According to PBEsol, TiSi5C5Sn [Pm] has a density of states within about 0.4 eV of the Fermi energy of 0.243 states/eV per atom.
At the r²SCAN level, In<sub>2</sub>CuNi [C2/m, no. 12] shows a density of states within about 0.4 eV of the Fermi energy of 0.357 states/eV per atom.
According to PBE, ordered Ta<sub>0.5</sub>Nb<sub>0.5</sub>N [Pmm2, no. 25] ((100)-plane biaxial strain: -1.2%) has a density of states within about 0.4 eV of the Fermi energy of 0.080 states/eV per atom, a strain energy of 7.804 meV per atom and a mean in-plane stress (negative in compression) of -9.480 GPa.
According to LDA, Li2SrTa2S7 [I4/mmm] (remark: doubtful: the average over energy may be far from the value at the Fermi level itself, and can even change the other way) has a density of states within about 0.4 eV of the Fermi energy of 0.175 states/eV per atom.
According to PBE, ZrV [Pm-3m, no. 221] has a density of states within about 0.4 eV of the Fermi energy of 1.135 states/eV per atom and a maximum local spin moment of 2.653 Bohr magnetons.
At the WC level, VO<sub>2</sub>(R) (moments aligned ferromagnetically) shows a density of states within about 0.4 eV of the Fermi energy of 0.517 states/eV per atom, a spin polarization near the Fermi level of 82.81 % and a maximum local spin moment of 1.008 Bohr magnetons.
According to RPBE, FeLi<sub>3</sub>N<sub>2</sub> [Ibam, no. 72] (applied [001]–[100] shear of +5.4%) has a density of states within about 0.4 eV of the Fermi energy of 0.351 states/eV per atom, a spin polarization near the Fermi level of -39.36 % and a maximum local spin moment of 0.828 Bohr magnetons.
At the r²SCAN level, ordered Al<sub>0.5</sub>In<sub>0.5</sub>BSb<sub>2</sub> [P-4m2, no. 115] shows a density of states within about 0.4 eV of the Fermi energy of 0.095 states/eV per atom.
According to SCAN, Al<sub>2</sub>CuRu [Cmmm, no. 65] ((100)-plane biaxial strain: -1%) has a density of states within about 0.4 eV of the Fermi energy of 0.285 states/eV per atom.
At the PBE level, CrWTaAsP<sub>2</sub> [Cm, no. 8] shows a density of states within about 0.4 eV of the Fermi energy of 0.570 states/eV per atom.
At the PBEsol level, Ga<sub>3</sub>In<sub>2</sub>YSc<sub>3</sub>Sb<sub>9</sub> [P31m, no. 157] shows a density of states within about 0.4 eV of the Fermi energy of 0.546 states/eV per atom.
At the PBEsol level, MoTiN<sub>2</sub> [Cc, no. 9] ((100)-plane biaxial strain: -1.5%) shows a density of states within about 0.4 eV of the Fermi energy of 0.403 states/eV per atom, a strain energy of 9.236 meV per atom and a mean in-plane stress (negative in compression) of -9.598 GPa.